gas-phase reaction Rh(EtCp)(cod) + NH3 → Rh(NH2)(cod) + EtCpH, cod: 1,5-cyclooctadiene by transition-state theory on ωB97M-V//PBE0-D3(BJ) (remark: not checked against measurements; the saddle lies below the separated products; the barrier from the reactants' complex may be much higher) => log10 of the effective first-order rate constant in s⁻¹ for 100 Pa of coreactant at 200 °C -14.8, log10 of the effective first-order rate constant in s⁻¹ for 100 Pa of coreactant at 300 °C -11.8, log10 of the effective first-order rate constant in s⁻¹ for 100 Pa of coreactant at 400 °C -9.7
α-GeTe, Rh_Ge defect by HSE (remark: this charge state isn't settled) => closest rhodium–germanium distance, charge state -3 2.42 Å, Rh displacement from the ideal lattice site, charge state -3 2.93 Å
SiH2CH3(ads) → SiHCH3(ads) + H(ads) on Si-terminated NiSi2(111) by harmonic transition-state theory on RPBE//rev-vdW-DF2 => lg(k_fwd/s⁻¹) at 200 °C 3.5, lg(k_fwd/s⁻¹) at 300 °C 5.0, lg(k_fwd/s⁻¹) at 400 °C 6.1, log10 of the reverse rate constant in s⁻¹ at 300 °C, per site at unit coverages 6.2
TiN(111), with a full layer of O in the places of the next N, and H on one O in three, dicarbonyl(methylcyclopentadienyl)(nitrosyl)molybdenum adsorbed, 0.93 nm² cell by optB88-vdW//r2SCAN+rVV10 (remark: not checked against measurements) => molecular ΔE_ads (negative for binding) -1.03 eV
gas-phase abstraction reaction of MoCl4 with SiH3 to give MoCl3 and SiH3Cl by PW6B95-D3(BJ)//ωB97X-D3(BJ) (remark: the same calculation in ωB97M-V missed its lab check on transition metals' reaction enthalpies) => enthalpy of reaction at 298 K -115.6 kJ/mol
Si(111) covered by 1 ML Cl (one per top Si atom), etch step (*Si)2SiCl2 + H(g) → (*Si)SiHCl2 + *Si• (H• breaking the Si-Si back bond; once the site has reacted with 1 Cl2), 1.15 nm² cell by r2SCAN+rVV10 (remark: an adsorbed atom starts beneath the surface; includes the strain of a crowded layer; other bonds change too) => zero-point energy correction to the reaction energy, from separated reactants to product 0.21 eV
the reaction MoOCl4* + Si* → MoOCl3* + SiCl* on Si-terminated Mo5Si3(110) by harmonic transition-state theory on optB88-vdW//rev-vdW-DF2 (remark: the same calculation in rev-vdW-DF2 missed its lab check on barriers) => log10 of the site-normalized forward rate constant in s⁻¹ at unit coverages, 200 °C 4.3, log10 of the site-normalized forward rate constant in s⁻¹ at unit coverages, 300 °C 5.9, log10 of the site-normalized forward rate constant in s⁻¹ at unit coverages, 400 °C 7.0
amorphous SiO2 with 4.1 OH/nm², band of the torsion of OH bonded to Si (one mode per cell) at the reacting site before the step O-H* + O-SiMe2(NMe2)* → (O)2SiMe2* + HNMe2 (earlier: SiMe2(NMe2)2 binds at O-H and loses NMe2 as HNMe2), 1.5 nm² cell by rev-vdW-DF2 (remark: such values missed their lab check in r2SCAN+rVV10; one small patch, and a learned potential made the glass) => harmonic wavenumber 886 cm⁻¹
orthorhombic Pca2_1 HfO2 with Y and Sc on 3.12% and 3.12% of the cation sites and compensating V_O on 1.56% of the O sites, stress-free, one quasi-random Hf30YScO63 cell, single domain, axis 1 the long one and 3 along the polarization as counted from fluorite by r2SCAN+rVV10 => clamped-ion piezoelectric coefficient e33 0.58 C m⁻², ion-relaxation contribution to e33 -1.86 C m⁻², frozen-ion elastic constant C33 446 GPa
N2 interstitial in amorphous In-Zn oxide with a cation ratio of In:Zn = 1:1, at a site beside a void where it rests at charge 0 as an N2 molecule, with N bonded to no metal, and N bonded to no metal, Fermi level at the conduction band minimum, against N2 gas by HSE (remark: a learned potential made the glass; not checked against measurements; without dispersion; one site in one model) => energy required to form the defect in charge state 0 1.15 eV
OH-covered m-HfO2(001) with 7.6 nm⁻² bridge-bonded OH, etch step *Hf + *OH + HF(g) + H2O(g) → *Hf-F + H2O(g) + H2O(g) (HF turning OH into H2O, with H2O as the proton's relay), 1.06 nm² cell by r2SCAN+rVV10 (remark: not checked against measurements; other bonds change too) => ΔE_rxn (separated reactants → separated products, most favourable site found) -0.47 eV
bixbyite In2O3 in Ia-3, vacancy of In, charge +2, spin 3/2, on the In site with 6 O at a mean 2.19 Å, about C2 symmetry by PBEsol on HSE06 geometries (remark: a lower, rearranged state exists; the state is in doubt; the ground state is unsure; not a gapped ground state in this method) => integrated spin density summed over all In sites -0.03 electrons, integrated spin density summed over all O sites 3.03 electrons
amorphous InGaZnO4, Zn atom (neighbours O at 1.89, 1.95 and 2.04 Å; H at 1.74 Å; nearest metal Ga at 3.02 Å; 1.74 Å from the defect) at an O vacancy holding one H (charge -1; as H on metal; the missing O was bonded to 1 In and 2 Zn; nearest metals Zn at 1.9 Å, In at 2.2 Å, Zn at 2.4 Å, Ga at 3.0 Å and Zn at 3.5 Å) by HSE06 ΔSCF on r2SCAN geometries (remark: not checked against measurements; a learned potential made the glass; metals trap two of the electrons, and in HSE06 such forms are almost never as stable as charge +1; without the cell's charged background, about 0.2 eV higher per unit of positive charge) => XPS chemical shift ΔE_b of the Zn 2p level relative to its mean in the defect-free film 0.22 eV
zinc blende AlAs in F-43m, Co_Al defect, in its lowest form at each charge by r²SCAN (remark: not checked against measurements) => minimum principal component of the elastic dipole tensor for q = 0 (positive = expansive) -5.4 eV, P_2 (q = 0), elastic dipole tensor eigenvalue with P_1 ≤ P_2 ≤ P_3 (positive for expansion) -0.6 eV, largest eigenvalue of the defect force-dipole tensor at charge 0 (positive when the defect expands the lattice) -0.6 eV
a vacancy of As in free-standing monolayer arsenene (buckled honeycomb) by HSE => ground-state charge for electron chemical potential at midgap 0.00 e, most positive stable charge state 1 e, most negative stable charge state -1 e
gaseous SnF4(PMe3)⁺, doublet, cation of: tetrafluoro(trimethylphosphine)tin by ωB97X-D3(BJ) => zero-point energy correction 3.321 eV